Calculations on Mg₆InGa₆ (space group Immm) with DFT (r2SCAN) yield a calculated Eg of 0.0 eV. With hybrid DFT (HSE06), we obtain for Fr₄KF₅ (space group I4/m) a calculated Eg of 6.4 eV. Calculations on C7H4AgNO5 (space group P21/c) with hybrid DFT (HSE06) yield a calculated Eg of 2.9 eV. With r2SCAN+rVV10, we obtain for V₂O₄(SO₄) (space group Pnma) a calculated Eg of 1.4 eV.